DFT results

crystal & space group & system & functional & remark & result & experiment \\
\hline
cubic ReAl$_{12}$ (001) surface & No. 204 & 7.5-Å-thick slab & HSE & doubtful & density of states within about 0.2 eV of the Fermi level 0.254 states/eV per atom & - \\
orthorhombic Sr$_{2}$Zn$_{3}$O$_{5}$ & No. 71 & - & MACE-MPA-0 (machine-learned potential) & - & shear modulus (Hill average) 51.95 GPa; Young's modulus (Hill average) 133.9 GPa; Poisson's ratio (Hill average) 0.289; longitudinal speed of sound in a polycrystal 5.588 km/s; transverse speed of sound in a polycrystal 3.045 km/s; elastic Debye temperature 426.0 K & - \\
hexagonal Ni$_{6}$AuIn$_{4}$Bi & No. 187 & - & GGA-PBEsol & - & density of states within about 0.4 eV of the Fermi level 0.561 states/eV per atom & - \\
monoclinic TaMo$_{10}$ (100) surface & No. 12 & 5.6-Å-thick slab & r²SCAN & - & density of states within about 0.2 eV of the Fermi level 1.048 states/eV per atom & - \\
rhombohedral neodymium oxyfluoride & - & - & optB86b-vdW+U & - & largest spin moment on one atom 2.836 μB & - \\
monoclinic Tl$_{4}$ZrTe$_{4}$ (110) surface & No. 12 & 8.1-Å-thick slab & r2SCAN+rVV10 & doubtful: it includes the strain energy of another functional's geometry & surface energy 0.4 J/m2 & - \\
WGe2 & Cmcm & - & r²SCAN & - & density 11.85 g/cm³; mean distance to the nearest neighbour 2.663 Å; lattice constant a 3.298 Å; lattice constant b 12.79 Å; lattice constant c 4.373 Å; mean distance from Ge to its 10 nearest neighbours 2.745 Å & WGe2 (MoSi2 type, I4/mmm): density 12.1 g/cm³ (X-ray density, Ge-rich limit of homogeneity range, X-ray powder diffraction) \\
tetragonal Zr$_{6}$Sn$_{2}$O & No. 128 & - & BEEF-vdW & - & density of states within about 0.4 eV of the Fermi level 0.720 states/eV per atom & - \\
tetragonal IrPt & No. 129 & - & GGA-PBEsol & - & volume 15 Å³/atom & - \\
Ba3Ga5 & P63/mmc & Y substituting for Ba (18-fold site), 1 in 12 & GGA-PBEsol & - & substitution energy 1.1 eV & - \\
In7As2Sb5 & P1 & neutral Sb interstitial, 42-atom cell & HSE & - & largest spin moment on one atom 0.136 μB & - \\
tetragonal Ba$_{3}$LaO$_{4}$ (100) surface & No. 139 & 10.7-Å-thick slab & r2SCAN+D4 & - & work function 2.6 eV & - \\